First-principles data

We ran r²SCAN on tetragonal MnCeSi (P4/nmm, No. 129) and found that its average net Bader charge per Ce atom is 1.15 e, its average net Bader charge per Mn atom is 0.34 e and its average net Bader charge per Si atom is -1.49 e. When tetragonal NbCu2SmSr2O8 (I4/mcm, No. 140) is calculated with r2SCAN+U, the mean atoms-in-molecules (AIM) basin volume for Sr is 16.3 Å^3, the mean atoms-in-molecules (AIM) basin volume for Sm is 14.3 Å^3, the mean atoms-in-molecules (AIM) basin volume for Cu is 9.5 Å^3, the mean atoms-in-molecules (AIM) basin volume for Nb is 8.8 Å^3 and the mean atoms-in-molecules (AIM) basin volume for O is 12.6 Å^3. We ran r²SCAN on tetragonal Ni4MgP3 (P4/mmm, No. 123) and found that its smallest phosphorus–phosphorus separation d_min is 2.18 Å, its dNN(Ni–P) is 2.20 Å and its dNN(Mg–P) is 2.89 Å. We ran r2SCAN shifted to the HSE06 gap on orthorhombic NpDy2N4 (Pbam, No. 55) (remark: 4f levels left out) and found that its calculated absorption threshold measured from the band-gap energy is 0.69 eV, its threshold energy for direct absorption of 10 per micrometer is 3.52 eV, its linear absorption coefficient (direct transitions, 589 nm) is 0.00 per μm and its theoretical maximum power conversion efficiency of a 0.5 μm thick solar cell from direct absorption is 5.3 %.